Cs2Fe2O(PO4)2 (space group P-1) by r²SCAN+U -> mean atomic volume 17.4 Å³/atom
Ba2InAsS5 (space group Cmc21) by r²SCAN+rVV10 -> mean atomic volume 25.7 Å³/atom
LaAg2Au4 (space group I4/mmm) by r2SCAN -> mean atomic volume 20.2 Å³/atom
YCu4Si2 (space group Cmmm) by r2SCAN -> mean atomic volume 14.4 Å³/atom
Rb3AgCu2Cl8 (space group C2/m) by r²SCAN+U+rVV10 -> mean atomic volume 27.5 Å³/atom
Mn2Fe2Ni2GaAl (space group P-4m2) by r2SCAN -> mean atomic volume 12.0 Å³/atom
SrHfBi3 (space group Pbcm) by r²SCAN+rVV10 -> mean atomic volume 31.3 Å³/atom
Ra2BeSb2 (space group Ibam) by r²SCAN+rVV10 -> mean atomic volume 36.1 Å³/atom
Fe3Ni4 (space group Immm) by r2SCAN -> mean atomic volume 11.1 Å³/atom
RbHg2TcBr8 (space group P-1) by r²SCAN+rVV10 -> mean atomic volume 31.1 Å³/atom
CeRhIn (space group P-62m) by r2SCAN -> mean atomic volume 22.3 Å³/atom
Zn2GeSiN4 (space group I-42m) by r2SCAN -> mean atomic volume 10.7 Å³/atom
Fe2CoPd5 (space group Pbam) by r2SCAN -> mean atomic volume 13.9 Å³/atom
BaAs2S4 (space group Cc) by r²SCAN+rVV10 -> mean atomic volume 26.9 Å³/atom
C40H28MnN2O6 (space group P-1) by r²SCAN+rVV10 -> mean atomic volume 9.6 Å³/atom
LaS2Br2 (space group C2/m) by r²SCAN+rVV10 -> mean atomic volume 35.5 Å³/atom
TaFeGe (space group P4/nmm) by r2SCAN -> mean atomic volume 14.7 Å³/atom
FeAu (space group P4/mmm) by r2SCAN -> mean atomic volume 15.1 Å³/atom
BaNi2Sb2 (space group P21/m) by r2SCAN -> mean atomic volume 22.0 Å³/atom
RbPu(CO3)2 (space group C2/c) by r2SCAN -> mean atomic volume 14.5 Å³/atom
Tl3PbIn3Br8 (space group R-3m) by r²SCAN+rVV10 -> mean atomic volume 37.7 Å³/atom
SrPdZnGa (space group R3m) by r2SCAN -> mean atomic volume 22.8 Å³/atom
Sr2Ir (space group C2/m) by r2SCAN -> mean atomic volume 31.8 Å³/atom
CrFe6Ge (space group P4/mmm) by r2SCAN -> mean atomic volume 12.0 Å³/atom